Computed values

[DFT-PBEsol] Cs7AuC58 [P2/m], wavelength: 633, thickness: 10: polarization contrast in reflectance at 633 nm = 24 points, red-green coordinate a* minus yellow-blue coordinate b* = 19
[DFT-PBEsol] trigonal Sn3TaS8 [P-3m1, no. 164], wavelength: 633, thickness: 200: polarization contrast in reflectance at 633 nm = 12 points
[DFT-r2SCAN] tetragonal Pd8Pt11Zn5 [P4/mmm, no. 123]: polarization contrast in reflectance at 633 nm = 4 points, mean interband contribution to Im ε between 800 and 2500 nm = 72.7, average 400–700 nm optical absorption per particle volume for a small spherical nanoparticle in water = 16.3 μm² per μm³
[DFT-PBEsol] tetragonal BaSb4Te3 [P4/mmm, no. 123], wavelength: 633, thickness: 10: polarization contrast in reflectance at 633 nm = 11 points
[DFT-PBEsol] rhombohedral ScHfN2 [R-3m, no. 166], wavelength: 633, thickness: 10: polarization contrast in reflectance at 633 nm = 3 points
[DFT-r2SCAN] cubic YbNiH3 [Pm-3m, no. 221], wavelength: 633, thickness: 10: polarization contrast in reflectance at 633 nm = 0 points
[DFT-r2SCAN] orthorhombic KCu8Se8 [Cmmm, no. 65], wavelength: 633, thickness: 10: polarization contrast in reflectance at 633 nm = 50 points
[DFT-r2SCAN] rhombohedral Li4AgH3 [R-3m, no. 166], wavelength: 633, thickness: 10: polarization contrast in reflectance at 633 nm = 59 points
[DFT-PBEsol] hexagonal CaNiAs [P63/mmc, no. 194], wavelength: 633, thickness: 10: polarization contrast in reflectance at 633 nm = 22 points, average 400–700 nm optical absorption per particle volume for a small spherical nanoparticle in water = 29.8 μm² per μm³, average 700–1350 nm optical absorption per particle volume for a small spherical nanoparticle in water = 6.2 μm² per μm³, mean interband contribution to Im ε between 800 and 2500 nm = 16.5
[DFT-r2SCAN] orthorhombic CaNbO3, wavelength: 633, thickness: 10: polarization contrast in reflectance at 633 nm = 35 points, average 400–700 nm optical absorption per particle volume for a small spherical nanoparticle in water = 7.0 μm² per μm³, average 700–1350 nm optical absorption per particle volume for a small spherical nanoparticle in water = 44.7 μm² per μm³, mean interband contribution to Im ε between 800 and 2500 nm = 3.1
[DFT-r2SCAN] AgCu3Ga6O9 [P21/m], wavelength: 633, thickness: 10: polarization contrast in reflectance at 633 nm = 36 points, average 400–700 nm optical absorption per particle volume for a small spherical nanoparticle in water = 26.0 μm² per μm³, average 700–1350 nm optical absorption per particle volume for a small spherical nanoparticle in water = 27.4 μm² per μm³, mean interband contribution to Im ε between 800 and 2500 nm = 8.2
[DFT-r2SCAN] trigonal Sr14C38P7 [P-3, no. 147], wavelength: 633, thickness: 10: polarization contrast in reflectance at 633 nm = 8 points
[DFT-r2SCAN] tetragonal Li16In2S7 [I4/mmm, no. 139], wavelength: 633, thickness: 10: polarization contrast in reflectance at 633 nm = 28 points
[DFT-PBEsol] tetragonal Li2Hg3PbBi4 [P4/mmm, no. 123], wavelength: 633, thickness: 10: polarization contrast in reflectance at 633 nm = 3 points
[DFT-r2SCAN] rhombohedral Li2BaCu2Si2 [R-3m, no. 166], wavelength: 633, thickness: 10: polarization contrast in reflectance at 633 nm = 43 points
[DFT-PBEsol] tetragonal Na7InS3 [I4/mmm, no. 139], wavelength: 633, thickness: 10: polarization contrast in reflectance at 633 nm = 4 points